When a Dy4B4O11F2(20-1) slab (C2/c) (terminated by BOF over O, from the bulk band edges) is calculated with r²SCAN (remark: 4f levels left out), the ionization energy is 7.62 eV. When a ZnBa2AsN(100) slab (P2_1/m) (terminated by BaN over Ba, from the bulk band edges) is calculated with r2SCAN+rVV10, the ionization energy is 2.06 eV. When an Ag2AsPSe4(1-10) slab (P1) (terminated by Se over P, Se and Ag, from the bulk band edges) is calculated with r2SCAN+rVV10, the ionization energy is 6.37 eV. We ran HSE on an In2MgF4(010) slab (C2/c) (terminated by 2 F over 2 In, from the bulk band edges) and found that its ionization energy is 4.17 eV. We ran HSE on a K2CdSbS4H(011) slab (P-1) (terminated by K over SH and S, from the bulk band edges) and found that its ionization energy is 4.83 eV. We ran HSE on a Co(C4H6N8)(N3)2(001) slab (P-1) (terminated by N over N, N and Co, from the bulk band edges) and found that its ionization energy is 7.24 eV. When an InLaO3(10-10) slab (P6_3/mmc) (terminated by InO2 over La2O2, from the bulk band edges) is calculated with HSE, the ionization energy is 6.55 eV. We ran HSE on a TiGeO4(110) slab (Cmmm) (terminated by O over Ti, from the bulk band edges) and found that its ionization energy is 8.84 eV.